formula & space group & case & functional & surface formation energy [J/m²] \\
\hline
Ag1 Al1 Se4 Zn2 (100) & I-42m, no. 121 & film thickness 5.8 Å & HSE06 & 0.55 \\